[r²SCAN+D3(BJ)-ATM+SOC] tetragonal InGa2Al2As5 in I-4m2: calculated band gap Eg = 1.1 eV
[DFT (LDA)] tetragonal perovskite BaTiO3, -0.8% (110) biaxial strain: calculated band gap Eg = 1.8 eV [experimental value: unstrained BaTiO3 (tetragonal, P4mm): band gap = 3.3 eV]
[DFT-HSE06] orthorhombic HgAs2 in Fmmm: calculated band gap Eg = 0.0 eV
[DFT-r2SCAN] cubic RhPSe in P213: calculated band gap Eg = 1.4 eV
[DD-RSH-CAM] rhombohedral Zn2Ga3AlO8 in R-3m, +1.5% (0001) biaxial strain: calculated band gap Eg = 6.3 eV
[DFT-PBEsol] tetragonal SrYSi in P4/nmm, in the SrYGa lattice: calculated band gap Eg = 0.0 eV
[DSH] triclinic Na2InSbIBr5 in P1: calculated band gap Eg = 2.9 eV
[r²SCAN+rVV10] Ge3SnO8 in Pmmm: calculated band gap Eg = 2.0 eV
[OFR2] cubic In3Au4Sn in Im-3m, in the Mg3Au4Sn lattice: calculated band gap Eg = 0.0 eV
[DFT-HSE06] tetragonal K2TlTaSe4 in I-42m, biaxially strained by -3.6% in the (001) plane, cell otherwise fixed: calculated band gap Eg = 2.8 eV
[B3LYP] cubic MgTiIrAl in F-43m: calculated band gap Eg = 2.0 eV
[DFT-HSE06] tetragonal HfAu2Cu in P4/mmm, in the TaAu2Cu lattice: calculated band gap Eg = 0.0 eV